First-principles data

a switching path (energies and Berry phases in r2SCAN+rVV10) run on RbLi2I2Br (Pmn2_1, no. 31) finished: theoretical polarization switching field = 23.4 MV/cm
a symmetry test for polarity (on r2SCAN+U+rVV10's structure) run on LiCaMgFeO4 (P2_1/m, no. 11) finished: theoretical polarization switching field = 0 MV/cm